Calculated properties

Formula & Space group & Case & Functional & Remark & Result \\
\hline
P9Se4S2 & P-1 & - & r2SCAN meta-GGA & - & mean density of states in a window of roughly ±0.4 eV centred on EF 0.223 states/eV per atom \\
Y2Ni4AlSi3 & P-4m2 & -1.6% biaxial strain in the (001) plane & vdW-DF-C09 & doubtful & mean density of states in a window of roughly ±0.2 eV centred on EF 0.554 states/eV per atom \\
Ba2SrSb2 & P-3m1, No. 164 & - & r2SCAN meta-GGA & - & Debye characteristic temperature from elastic data 152.3 K \\
LiAuCl2 & R-3m, No. 166 & - & HSE06 hybrid DFT & - & calculated minimum direct band gap 4.832 eV \\
Y2BiTe & Fd-3m, No. 227 & - & GGA-PBEsol & - & mean density of states in a window of roughly ±0.4 eV centred on EF 0.413 states/eV per atom \\
PbTiGeO5 & C2/c, No. 15 & - & r2SCAN meta-GGA & - & strong-absorption onset (α = 10 μm⁻¹) 3.101 eV; optical reflectivity at a wavelength of 589 nm 18.16 %; refractive index at a wavelength of 589 nm 2.485; imaginary refractive index (589 nm) 0.000; refractive index at a wavelength of 193 nm 2.161; imaginary refractive index (193 nm) 1.121 \\
Co2Ni & C2/m, No. 12 & - & r2SCAN meta-GGA & - & mean density of states in a window of roughly ±0.2 eV centred on EF 0.890 states/eV per atom; electron spin polarization in an energy window around EF -71.08 %; largest on-site spin moment 1.945 Bohr magnetons \\
BeZnSi2As4 & C2, No. 5 & - & HSE06 hybrid DFT & - & mass density 4.425 g/cc; average distance from each atom to its closest neighbor 2.319 Å; a-axis length 7.731 Å; cell length b 10.79 Å; lattice constant c 12.24 Å; lattice angle β of the conventional cell 108.4 deg \\
ordered inverse spinel dimagnesium titanate & - & - & GGA-PBEsol & - & volume per atom 10.8 Å³/atom \\
La3GeS2 & C2/m, No. 12 & C2/m ordering & r2SCAN meta-GGA & - & mass density 5.574 g/cc; average distance from each atom to its closest neighbor 3.013 Å; a-axis length 7.408 Å; cell length b 12.82 Å; lattice constant c 7.368 Å; lattice angle β of the conventional cell 109.6 deg \\
GeInSbTe4 & Cm, No. 8 & - & r2SCAN+rVV10 & - & E_f -0.19 eV per atom \\
Al3Y3AgCuZn & P-6, No. 174 & - & optB88-vdW & - & mean density of states in a window of roughly ±0.2 eV centred on EF 0.554 states/eV per atom \\
AuHg2InS4 & Cm & - & AM05 & - & volume per atom 25.1 Å³/atom \\
BiSb3Te6 & C2, No. 5 & - & EV93 & doubtful: a label or description may not fit the structure that was computed & mean density of states in a window of roughly ±0.4 eV centred on EF 0.586 states/eV per atom \\
sodium lanthanum titanate (NaLaTi2O6) & P4/mmm, No. 123 & +2% (100) biaxial strain & HSE03 & - & calculated energy gap 3.04 eV \\
Ba3SrFe2Se9 & P3m1 & at 3 GPa & GGA-PBEsol & not the ground state & volume per atom 25.7 Å³/atom \\
Ge4Si5C3 & Pm, No. 6 & at p = 12 GPa & r2SCAN meta-GGA & - & longest C bond length in the first coordination shell 2.038 Å; relative volume change -9.205 % \\
γ-InSe & R3m & -2.4% biaxial strain in the (10-10) plane & r2SCAN+D3(BJ) & - & volume per atom 28.5 Å³/atom \\
AgCuAl2S4 & I-42m, No. 121 & at p = 20 GPa & r2SCAN meta-GGA & - & conduction-band effective mass 0.48 m_0 \\
Pb3GeO & Pm-3m, No. 221 & lattice fixed to that of Pb3SiO & r2SCAN meta-GGA & - & average distance from each atom to its closest neighbor 2.688 Å; mean Ge-site bond distance (CN = 12) 3.510 Å \\
Ti2MoS4Se2 & Cm, No. 8 & - & r2SCAN+D3(BJ) & - & calculated energy gap 0.00 eV \\
BaCaRuInO6 & F-43m & - & SCAN & not the ground state; doubtful: it includes the strain energy of another functional's geometry & E_f -2.19 eV per atom \\
SrAgAl3Ga3 & P4mm, No. 99 & -0.5% (100) biaxial strain & vdW-DF2 & doubtful & mean density of states in a window of roughly ±0.2 eV centred on EF 0.246 states/eV per atom \\
copper cobalt tin sulphide (Cu2CoSnS4) & Fmm2, No. 42 & - & r2SCAN meta-GGA & - & magnetic moment 0.00 μB/atom \\
Sr2Mg5Si3 & P4mm, No. 99 & - & PET-MAD-S 1.6 (machine-learned potential) & - & polycrystalline shear modulus in the Voigt-Reuss-Hill approximation 34.42 GPa; polycrystalline Young's modulus (Hill) 82.17 GPa; second-order elastic constant C11 90.86 GPa; second-order elastic constant C12 16.05 GPa; second-order elastic constant C13 26.02 GPa; second-order elastic constant C33 84.53 GPa \\
Bi2Si2O7 & Fd-3m, No. 227 & - & GGA-PBEsol & - & E_f -1.92 eV per atom \\
Ni4AuAgIn6 & P2/m, No. 10 & - & GGA-PBEsol & - & mean density of states in a window of roughly ±0.4 eV centred on EF 0.462 states/eV per atom \\
MgHgZn3Se5 & Imm2, No. 44 & - & r2SCAN meta-GGA & - & volume per atom 24.7 Å³/atom \\
ZrSnTe4 & Imm2, No. 44 & - & optPBE-vdW & - & E_f -0.54 eV per atom \\
Mn2Co4Pd & R3m, No. 160 & - & GGA-PBEsol & - & mean density of states in a window of roughly ±0.2 eV centred on EF 1.239 states/eV per atom; electron spin polarization in an energy window around EF -32.21 %; largest on-site spin moment 1.705 Bohr magnetons \\
NbIr & P4/mmm & -2.4% biaxial strain in the (100) plane & vdW-DF3-opt2 & - & mean density of states in a window of roughly ±0.2 eV centred on EF 0.786 states/eV per atom; average Fermi velocity 6.358 10⁵ m/s; mean in-plane stress σ∥ (positive = tensile) -13.18 GPa \\
La3LuSc2O9 & P3m1, No. 156 & -3% (0001) biaxial strain & r2SCAN meta-GGA & - & ΔE vs. the undeformed cell 21.96 meV/atom; mean in-plane stress σ∥ (positive = tensile) -8.332 GPa \\